a free-standing (001) film of 6 cation layers cut from polar orthorhombic (Pca21) ZrO2, polar axis c, 1×2 cell, with 2 × (OH⁻ added on the positive face and H⁺ added on the negative face), doped with 1 Al for Zr and 1 F for O per 53 Å² cell, dopants in the middle layers / r2SCAN+rVV10 (remark: not checked against measurements; includes a rearrangement of a face; sensitive to the arrangement of H; its sign can depend on which middle layer the dopants took) / E_vac offset change vs. undoped film (P+ face minus P− face) -1.47 eV
single Au atom adsorbed at the B step edge (triangular microfacet) of Co(0001) / r2SCAN+rVV10 / E_step − E_terrace (adatom at the lower step edge) -0.534 eV
monoclinic ZrO₂, Al-for-Zr substitution neighboring a Ga-for-Zr substitution, charge -2 / r2SCAN meta-GGA / Bader partial charge q on one oxygen atom lying 1.2 Å from the defect center -1.42 e / net Bader charge of one oxygen atom located 2.1 Å from the center of the defect, for the lower-valued of 2 kinds of site there -1.40 e / Bader charge of one O atom 2.1 Å from the defect center (higher value of the 2 types at that distance) -1.29 e / Bader partial charge q on one oxygen atom lying 2.4 Å from the defect center -1.29 e / Bader partial charge q on one oxygen atom lying 2.7 Å from the defect center -1.34 e / average Bader charge of 2 O atoms 2.9 Å from the defect center -1.37 e
vacancy-compensated Ga-doped Pca2₁ Hf₀.₂₅Zr₀.₇₅O₂, Ga on 6.25% of cation sites and vacancies on 1.56% of O sites, stress-free, one quasi-random Zr23Hf7Ga2O63 cell, uniform polarization reversal with oxygen crossing the cation planes, through Pbcm / DFT-LDA (remark: not checked against measurements) / activation barrier for ferroelectric switching 127.9 meV per formula unit / end-point energy difference of the switching path (final minus initial) at fixed dopant arrangement 7.8 meV per formula unit / ferroelectric polarization Ps along c, half of the total reversal 2P_s 71.2 μC/cm²
SiHI₂ on the Si-terminated CoSi₂(111) surface with a precoverage of 3.4 EtCp per nm², 1.49 nm² cell / optB88-vdW//rev-vdW-DF2 (remark: the same calculation in rev-vdW-DF2 missed its lab check on clean surfaces; an adsorbed state may be short-lived; the layer has a lower arrangement that the search missed; the clean surface's cell may differ in width) / E_ads − E_ads(clean surface), positive if weaker 0.70 eV
alpha-quartz SiO₂, C-for-Si substitution neighboring a S-for-O substitution, charge +1, spin 1/2, about C1 symmetry, nucleus: C with 3 O at 1.28 Å, part of the defect, 2.71 Å from the atom with the most spin / HSE06 hybrid DFT / principal ¹³C hyperfine coupling constant of smallest magnitude -0.36 MHz / middle principal component of the carbon-13 HFC tensor (ordered by magnitude) -0.73 MHz / A(¹³C) principal value (largest in magnitude) 1.28 MHz / core spin-polarisation contribution to the ¹³C Fermi contact term 0.06 MHz
Zr (P6₃/mmc, No. 194), interstitial Li / r2SCAN meta-GGA (remark: not checked against measurements) / Li defect formation energy (reference: elemental bulk Li) 2.37 eV
clean Au(111), ordered monolayer of the phosphonic acid C11H26NO3P (R-PO(OH)2 → RPO3H* + ½ H2, R = 11-aminoundecyl), 3.92 molecules per nm², 2 per cell / BEEF-vdW on rev-vdW-DF2 geometries (remark: not checked against measurements; without the herringbone reconstruction) / energy change per molecule on reaction of the gas with the uncoated surface (negative if energy is released) -0.70 eV / substrate workfunction (WF) before SAM deposition 5.39 eV
hydroxylated α-Al₂O₃(0001) with a bridging OH density of 15.3 nm⁻², band of the bend of OH bonded to two Al (the 6th highest in wavenumber of 7 such; 3 modes per cell) at the reacting site before the step O-H* + (O)2MoF4* → (O)3MoF3* + HF (earlier: MoF6 binds at O-H and loses F as HF, then the grafted group loses F as HF to another O-H), 1.4 nm² cell / DFT (PBEsol) (remark: not checked against measurements; less sure, as it couples to atoms that were held; rough, from few k-points) / per-cell infrared absorption intensity summed over x and y in the surface plane 480 km/mol
reaction Rh(CH2CHCH2)(CO)2* → Rh(CH2CHCH2)(CO)* + CO* on Si-terminated MnP-type RhSi(011) (axes b < a < c) precovered with 7.6 CH3 per nm², 1.58 nm² cell / harmonic transition-state theory on RPBE//rev-vdW-DF2 (remark: the layer rearranges into a higher form than its reference, and a lower one may exist; the barrier may be far too high, as the path may not begin at the reactant's lowest pose; the search may have missed a lower arrangement of the layer; may be too fast, as any rise to the separated fragments isn't counted; the reactant is unbound in this method, so this means little) / log10 of the forward rate constant in s⁻¹ at 200 °C 5.8 / log10 of the forward rate constant in s⁻¹ at 300 °C 7.1 / log10 of the forward rate constant in s⁻¹ at 400 °C 8.0
OH-covered bixbyite In₂O₃(111), bridging OH site density 3.4 per nm², reaction O-H* + O-InCl2* → (O)2InCl* + HCl (later ligand exchange; following O-H* + InCl3 → O-InCl2* + HCl; the grafted In is bonded to one O and one OH of the surface), 1.78 nm² cell / rev-vdW-DF2//r2SCAN+rVV10 (remark: r2SCAN+rVV10 missed its lab check on barriers) / activation energy 2.14 eV / ΔE‡_rev, largest rise from a minimum to a saddle 0.11 eV / ΔE‡_overall, largest rise from any state to a subsequent one, desorption step included 2.43 eV
SiCl₄* on N(CH₃)₂-precovered Si-terminated t-MoSi₂(112) (4.0 N(CH₃)₂ per nm²), 1.24 nm² cell / rev-vdW-DF2 / adsorbate net charge from Bader charge analysis -0.01 e / work-function difference between the surface with and without the adsorbate 0.03 eV / highest adsorbate normal-mode frequency (harmonic approximation) 591 cm^-1
a single W adatom on Al(111) with Zr in a quarter of its top layer / r2SCAN+rVV10 (remark: this method missed its lab check on metal adatoms; probably depends on the cell's size; functionals disagree on its spin; the added element's arrangement is assumed; one such structure, met by chance) / adsorption energy from the free atom, once it has entered or rearranged the surface -4.976 eV
β-Si₃N₄, N vacancy neighboring interstitial H, on the N site with 3 Si neighbours at a mean 1.73 Å, net spin 0 μB at charge +2 and 1 μB at charge +1 / HSE06 hybrid DFT (remark: one charge is never the lowest (negative U); other motions may carry the capture; such barriers missed their lab check, and real ones can be far lower) / Marcus barrier for conduction-band electron capture by the +2 charge state 0.82 eV
In-Zn-O in the amorphous phase (In:Zn at. ratio 1:2), O atom (bonded to 5 Zn; 2.78 Å from the defect) at an O vacancy (charge 0; the missing O was bonded to 4 Zn; nearest metals Zn at 1.4 Å, Zn at 1.6 Å, Zn at 1.7 Å, Zn at 2.3 Å and Zn at 3.1 Å) / LAK on r2SCAN geometries (remark: such values missed their lab check; a learned potential made the glass) / ¹⁷O NMR quadrupolar coupling parameter C_Q -1.48 MHz
vacancy-compensated Mg-doped Pca2₁ Hf₀.₂₅Zr₀.₇₅O₂, Mg on 6.25% of cation sites and vacancies on 3.12% of O sites, stress-free, one quasi-random Zr23Hf7Mg2O62 cell, uniform polarization reversal with the polar and spacer layers swapping roles / DFT (PBEsol) (remark: not checked against measurements) / activation barrier for ferroelectric switching 45.0 meV per formula unit / end-point energy difference of the switching path (final minus initial) at fixed dopant arrangement 37.1 meV per formula unit / ferroelectric polarization Ps along c, half of the total reversal 2P_s 45.4 μC/cm²
elementary step Ru(CO)₅* → Ru(CO)₄* + CO* on Ru(0001) at an H precoverage of 10.1 nm⁻², 1.59 nm² cell / rev-vdW-DF2 (remark: this method missed its lab check on clean surfaces' barriers; a ligand is bound by another atom than usual; an adsorbed state may be short-lived; it may split as it lands; the search may have missed a lower arrangement of the layer) / Ea from the adsorbed reactant 0.28 eV
shorted capacitor of tetragonal (P4mm) BaTiO3 (001) between Ru(0001) electrodes, 11 cation planes thick, ending in TiO2, hcp Ru strained to fit the film, abrupt single-domain model, at the interface that the polarization points away from / r2SCAN+rVV10 (remark: not checked against measurements) / d(outermost film cations–first electrode plane) 2.28 angstrom / electrode rumpling (first atomic layer) 0.24 angstrom / electrode Bader charge (half nearest the interface) 1.69 e/nm² / average net Bader charge of the outermost O in the film -1.20 e / maximum O–cation rumpling at the film's termination (positive for O outward) 0.23 angstrom
In-Ga-O in the amorphous phase (In:Ga at. ratio 2:1), Ga atom (bonded to 4 O; 3.32 Å from the defect) at two interstitial H from a split H2 (charge 0; as one H on metal and a hydroxyl; the metals nearest to either H are In at 1.7 Å, Ga at 2.5 Å, In at 2.7 Å, In at 2.8 Å and In at 3.0 Å) / r2SCAN meta-GGA (remark: not checked against measurements; a learned potential made the glass; with the core hole its sign may differ) / ΔEB(Ga 1s, initial state) with respect to the pristine-film Ga average -0.01 eV / initial-state contribution to the Ga 1s binding energy shift, referenced to the same atom with no defect present -0.22 eV
amorphous In-Ga-Zn oxide (In:Ga:Zn = 1:3:2), O atom (of a hydroxyl; neighbours In at 2.09 Å (which has 5 O), In at 2.16 Å (6 O); H at 0.986 Å; 0.99 Å from the defect) at interstitial H (charge +1; as a hydroxyl; nearest metals Ga at 2.4 Å, In at 2.5 Å, In at 2.5 Å, Zn at 2.7 Å and Ga at 2.9 Å) / r2SCAN with a full core hole (remark: such values missed their lab check; a learned potential made the glass) / ΔE_onset (O K-edge XAS, relative to the same atom without the defect) 2.35 eV / O K-edge XAS centroid shift vs. the same atom in the defect-free structure 1.40 eV
GaSb-I, Ba-for-Ga substitution / DD-RSH-CAM / nearest-neighbour Ba–Sb distance, charge state +1 3.20 angstrom / magnitude of the Ba displacement from its lattice site for defect charge +1 1.48 angstrom / nearest-neighbour Ba–Sb distance, charge state 0 3.20 angstrom / magnitude of the Ba displacement from its lattice site for defect charge 0 1.48 angstrom / nearest-neighbour Ba–Sb distance, charge state -1 3.11 angstrom / magnitude of the Ba displacement from its lattice site for defect charge -1 1.38 angstrom
In-Zn-O in the amorphous phase (In:Zn at. ratio 5:1), O atom (bonded to 3 In; 3.69 Å from the defect) at interstitial H (charge -1; as a hydroxyl; nearest metals In at 2.6 Å, In at 2.8 Å, In at 2.8 Å, In at 2.8 Å and In at 2.8 Å) / LAK on r2SCAN geometries (remark: such values missed their lab check; a learned potential made the glass; it may ionize in a larger cell; metals trap two of the electrons, and in HSE06 such forms are almost never as stable as charge +1; includes a lasting rearrangement of the glass; the sign means little, as η is near 1) / ¹⁷O NMR quadrupolar coupling parameter C_Q 3.70 MHz
polar orthorhombic HfO₂ (Pca2₁, No. 29), In-for-Hf substitution, charge 0, spin 1/2, about C1 symmetry, nucleus: In with 7 O at 2.07 to 2.47 Å, part of the defect, 2.47 Å from the atom with the most spin / PBEsol on HSE06 geometries (remark: a lower, rearranged state exists; the electron may be partly the host's own) / NQCC of ¹¹⁵In -140 MHz / spin-up minus spin-down electron count in the atom's Voronoi cell 0.002 electrons
adlayer of acac on Al/Cu-terminated θ-CuAl2(101), 1.41 nm² cell, acac: acetylacetonate / rev-vdW-DF2 (remark: not checked against measurements) / mean energy of formation per adspecies at a surface density of 0.7 nm⁻², relative to CH₄(g), H₂O(g) and H₂(g) 3.37 eV / mean energy of formation per adspecies at a surface density of 1.4 nm⁻², relative to CH₄(g), H₂O(g) and H₂(g) 3.39 eV / mean energy of formation per adspecies at a surface density of 2.1 nm⁻², relative to CH₄(g), H₂O(g) and H₂(g) 3.49 eV / mean energy of formation per adspecies at a surface density of 2.8 nm⁻², relative to CH₄(g), H₂O(g) and H₂(g) 3.61 eV / mean energy of formation per adspecies at a surface density of 3.6 nm⁻², relative to CH₄(g), H₂O(g) and H₂(g) 3.70 eV